First-principles data

ordered Cd0.5Zn0.5Se [P3m1, #156], lattice parameters set to CdZnS2 values / GLLB-SC / harmonic mean of the directional hole effective masses 0.354 mₑ
CdSiMoO6 [P312, #149] / vdW-DF-C09 (remark: doubtful) / harmonic mean of the directional hole effective masses 1.146 mₑ
CsHgAs3O6 [R3] / r2SCAN+D3(BJ) / harmonic mean of the directional hole effective masses 0.940 mₑ
strontium hafnium titanium oxide (Sr2HfTiO6) [Amm2, #38], biaxial ε∥ = +0.75%, (001) plane / GGA-PBE (remark: doubtful) / harmonic mean of the directional hole effective masses 1.358 mₑ
Y7GaN8 [P3m1], on the lattice of In7GaN8 / GGA-PBEsol / harmonic mean of the directional hole effective masses 2.241 mₑ
WMoS4 [P-6m2], +1.5% biaxial strain in the (0001) plane, other dimensions held / GFN1-xTB (tight binding) (remark: doubtful: it relaxed to a cell whose proportions differ from the given one's by over 8%) / harmonic mean of the directional hole effective masses 0.700 mₑ / E(ε) − E(0) 5.140 meV atom⁻¹ / mean in-plane stress (negative in compression) 3.087 GPa
scandium gallium aluminum nitride (Sc3GaAlN5) [I4mm, #107] / WC (remark: doubtful: the gap is so narrow that the bands may be inverted) / harmonic mean of the directional hole effective masses 0.306 mₑ
B1 AgCl / rSCAN / harmonic mean of the directional hole effective masses 0.665 mₑ
Bi3InS3Se3 [R3m, #160], biaxial ε∥ = -2%, (001) plane / DFT-LDA / harmonic mean of the directional hole effective masses 0.562 mₑ
indium gallium aluminum phosphide (InGaAl2P4) [Cm, #8] / DFT-LDA / harmonic mean of the directional hole effective masses 0.265 mₑ
Ge5HfN8 [R-3m, #166] / mBJ / harmonic mean of the directional hole effective masses 0.584 mₑ
ordered WSe1.5S0.5, sheet, biaxially strained in plane by +1.2% / GGA-PBE / harmonic mean of the directional hole effective masses 0.429 mₑ / E(ε) − E(0) 3.944 meV atom⁻¹ / average in-plane stress σ2D (+ tensile, − compressive) 1.712 N/m
HfGeSi4N8 [Pm, #6], (001) in-plane biaxial strain of +2.4%, no out-of-plane cell relaxation / GGA-PBEsol / harmonic mean of the directional hole effective masses 1.242 mₑ / E(ε) − E(0) 18.15 meV atom⁻¹ / mean in-plane stress (negative in compression) 9.955 GPa
potassium sodium magnesium fluoride (KNaMgF4) [I4mm, #107], (001) in-plane biaxial strain of -3.6%, no out-of-plane cell relaxation / GGA-PBEsol (remark: doubtful) / harmonic mean of the directional hole effective masses 3.725 mₑ
cesium silver fluoride (CsAgF2) [R-3m, #166] / PBE+D3(BJ) (remark: doubtful) / harmonic mean of the directional hole effective masses 2.500 mₑ
ordered Ga0.8Al0.2As [I-4, #82] / WC / harmonic mean of the directional hole effective masses 0.091 mₑ